Cu₃Au(111) on top of LaOBr(001) (matlockite type) was studied in r²SCAN+rVV10 with HSE06 band edges, where its Schottky barrier Φn equals 1.80 eV.

Within r²SCAN+rVV10, hexagonal Li₃N(101̄0) on top of cubic AlSb(110) is found to have a work of separation (WoS) of 0.71 J/m², a shortest distance across the interface of 1.81 Å and an interface dipole barrier of -1.45 eV.

Within r²SCAN with HSE06 band edges, crystalline Nb3HfC4 on amorphous HfO2 with 4.5 O/nm² between them (remark: a learned potential made the glass; doubtful) is found to have a Schottky barrier Φp of 3.991 eV.

Fm-3m PtSn2(110) on Cmcm V2B3(010) was studied in r²SCAN+rVV10, where its work of separation (WoS) equals 3.14 J/m², its shortest distance across the interface equals 2.34 Å and its contact potential Vc equals 0.43 eV.